crystal	symmetry	functional	α_direct at λ = 589 nm [per μm]	ideal solar cell efficiency η (thickness L = 0.5 μm, direct absorption) [%]
LiScNiGe	F-43m	r2SCAN shifted to the HSE06 gap	35	18.8